Formula	Symmetry	System	Theory	Remark	Result
the reaction Al(CH3)2Cl2* + TiCl3* → Ti(CH3)Cl3* + Al(CH3)Cl2* on Al-terminated γ-TiAl(110)	-	-	RPBE//rev-vdW-DF2	this method puts whole depositions too far uphill; may include the slab's own magnetism	reaction energy (each species adsorbed separately) -0.25 eV
palladium (Pd)	Fm-3m, cubic	S interstitial defect, under 1 bar of S2, if no compound forms	PBEsol on rescaled r²SCAN geometries	not checked against measurements; run without spin, though r2SCAN would give the crystal moments; beyond the dilute limit, so only a formal value	log10 of the solubility in S atoms per host atom (100 °C) 1.8; log10 of the solubility in S atoms per host atom (400 °C) -1.3